Calculations on Ru₃Ir in Imm2, orthorhombic (-1.6% biaxial strain in the (100) plane) with CHGNet 0.3.0 (machine-learned potential) yield an E_strain of 7.213 meV per atom and an average in-plane stress (tensile positive) of -5.576 GPa.